Computed values

| Crystal | Symmetry | System | Functional | Remark | Largest spin moment on one atom [μB] |
|---|---|---|---|---|---|
| orthorhombic Mn₃STe₂ | Imm2 | - | r2SCAN meta-GGA | not the ground state | 4.492 |
| rhombohedral Tl₄MnSnF₁₂ | R3̄m | under 8 GPa | HSE06 hybrid DFT | - | 2.834 |